DFT results

Formula	Symmetry	Case	Functional	Remark	Result
carbon dioxide	Pbcn	-	HSE06+D3	-	calculated smallest direct gap 8.345 eV
InSbSSe2	P3m1	uniaxial [11-20] strain of +0.5%	M05-2X	-	threshold energy for strong absorption (10 per micrometer) 3.632 eV; spectral reflectance at 589 nm 27.21 %; index of refraction at 589 nm 3.181; extinction coefficient k at 589 nm 0.000; index of refraction at 193 nm 2.292; extinction coefficient k at 193 nm 3.440
In2Ga4AlP7	R3m	at 1.5 GPa	HSE06	-	calculated E_gap 2.0 eV
H6VO3F3	R3m	at 1.5 GPa	v2-sregTM	-	magnetic moment per atom 0.2 μB per atom
InScAl2N4	P3m1	-	AK13	-	calculated E_gap 2.4 eV
Rh2CoBi	I4/mmm	spins parallel	LDA	-	near-Fermi-level density of states (DOS, window half-width ≈ 0.4 eV) 0.955 states/eV per atom; spin polarization around the Fermi energy -41.36 %; maximum local spin moment 1.542 Bohr magnetons
Pd2NiSi4	C2/m	-	MACE-MPA-0 (machine-learned potential)	without LO-TO splitting	highest-frequency Γ mode without LO–TO splitting 337 cm^-1
ZrTiSe2H2Br2	R3m	(0001) in-plane biaxial strain of -2.25%, no out-of-plane cell relaxation	evGW0@PBEsol	-	calculated smallest direct gap 2.991 eV
ordered Ga0.2Al0.8N	I4/m	uniaxial [100] strain of -3%	r2SCAN	-	electron band mass 0.42 m_e
ReSTe	P63mc	-	optB88-vdW	without LO-TO splitting	highest-frequency Γ mode without LO–TO splitting 367 cm^-1
hafnium diselenide	P63/mmc	-	rev-vdW-DF2	-	formation energy per atom -1.2 eV/atom
Ba2C2Br	C2/c	-	HSE06	-	near-Fermi-level density of states (DOS, window half-width ≈ 0.2 eV) 0.368 states/eV per atom